Dy$_2$NpN$_4$ (space group #55) by r2SCAN shifted to the HSE06 gap -> refractive index extrapolated to infinite wavelength 2.71, high-frequency dielectric constant 7.33, index of refraction at 589 nm 2.87, long-wavelength refractive-index anisotropy 0.060, birefringence value (Δn) at λ = 589 nm 0.051, direct absorption onset at α = 1 μm⁻¹ 2.88 eV
Na$_2$RaFeV$_2$O$_8$ (space group #12) by r2SCAN+U shifted to the HSE06 gap -> refractive index extrapolated to infinite wavelength 2.01, high-frequency dielectric constant 4.06, index of refraction at 589 nm 2.12, long-wavelength refractive-index anisotropy 0.037, birefringence value (Δn) at λ = 589 nm 0.072, direct absorption onset at α = 1 μm⁻¹ 2.61 eV
La$_2$ZnTi$_2$O$_8$ (space group #115) by r2SCAN shifted to the HSE06 gap -> refractive index extrapolated to infinite wavelength 2.09, high-frequency dielectric constant 4.38, index of refraction at 589 nm 2.15, long-wavelength refractive-index anisotropy 0.018, birefringence value (Δn) at λ = 589 nm 0.013, Abbe's number 29
C$_{10}$H$_{10}$Cl$_2$N$_2$S$_2$Zn (space group #15) by r2SCAN+rVV10 shifted to the HSE06 gap -> refractive index extrapolated to infinite wavelength 1.89, high-frequency dielectric constant 3.57, index of refraction at 589 nm 1.97, long-wavelength refractive-index anisotropy 0.418, birefringence value (Δn) at λ = 589 nm 0.516, Abbe's number 12
C$_9$H$_{13}$N$_3$O$_4$ (space group #2) by r2SCAN+rVV10 shifted to the HSE06 gap -> refractive index extrapolated to infinite wavelength 1.68, high-frequency dielectric constant 2.81, index of refraction at 589 nm 1.71, long-wavelength refractive-index anisotropy 0.304, birefringence value (Δn) at λ = 589 nm 0.329, Abbe's number 30
Rb$_2$KHoF$_6$ (space group #14) by r2SCAN shifted to the HSE06 gap -> refractive index extrapolated to infinite wavelength 1.42, high-frequency dielectric constant 2.01, index of refraction at 589 nm 1.42, long-wavelength refractive-index anisotropy 0.002, birefringence value (Δn) at λ = 589 nm 0.002, Abbe's number 100
SrMg$_2$BiSb (space group #156) by r2SCAN shifted to the HSE06 gap + spin-orbit coupling -> refractive index extrapolated to infinite wavelength 3.14, high-frequency dielectric constant 9.86, index of refraction at 589 nm 4.06, long-wavelength refractive-index anisotropy 0.029, birefringence value (Δn) at λ = 589 nm 0.138, direct absorption onset at α = 1 μm⁻¹ 1.33 eV
Tl3Ac2UTe6 (space group C2/m) by r2SCAN+rVV10 shifted to the HSE06 gap -> refractive index extrapolated to infinite wavelength 2.77, high-frequency dielectric constant 7.69, index of refraction at 589 nm 2.96, long-wavelength refractive-index anisotropy 0.072, birefringence value (Δn) at λ = 589 nm 0.073, direct absorption onset at α = 1 μm⁻¹ 1.78 eV
GdPS (space group #62) by r2SCAN shifted to the HSE06 gap -> refractive index extrapolated to infinite wavelength 3.19, high-frequency dielectric constant 10.2, index of refraction at 589 nm 3.59, long-wavelength refractive-index anisotropy 0.269, birefringence value (Δn) at λ = 589 nm 0.569, direct absorption onset at α = 1 μm⁻¹ 1.50 eV
CaBiTaO$_5$ (space group #61) by r2SCAN shifted to the HSE06 gap -> refractive index extrapolated to infinite wavelength 2.09, high-frequency dielectric constant 4.39, index of refraction at 589 nm 2.15, long-wavelength refractive-index anisotropy 0.017, birefringence value (Δn) at λ = 589 nm 0.021, Abbe's number 27
Tm$_6$PuO$_{12}$ (space group #148) by r2SCAN shifted to the HSE06 gap -> refractive index extrapolated to infinite wavelength 2.01, high-frequency dielectric constant 4.03, index of refraction at 589 nm 2.06, long-wavelength refractive-index anisotropy 0.061, birefringence value (Δn) at λ = 589 nm 0.068, direct absorption onset at α = 1 μm⁻¹ 3.49 eV
ZnS (space group P63mc) by r2SCAN shifted to the HSE06 gap -> refractive index extrapolated to infinite wavelength 2.28, high-frequency dielectric constant 5.21, index of refraction at 589 nm 2.37, long-wavelength refractive-index anisotropy 0.002, birefringence value (Δn) at λ = 589 nm 0.002, Abbe's number 20 [experiment: ZnS (cubic, F-43m): electronic permittivity 5.13; ZnS (phase not stated): refractive index 2.356 (298 K); ZnS (wurtzite, P63mc): size of the birefringence 0.004 (single crystal, at 1400 nm)]